DD-r²SCAN run on baddeleyite-type hafnium(IV) oxide, Ca_Hf–H_i pair, net spin 0 μB at charge +1 and 1 μB at charge 0, in a metastable form at charge 0 (remark: one charge is never the lowest (negative U); one vibration describes it poorly; from an extrapolated curve; such values missed their lab check) finished: Huang–Rhys factor in charge state +1, starting from the geometry of charge state 0 = 41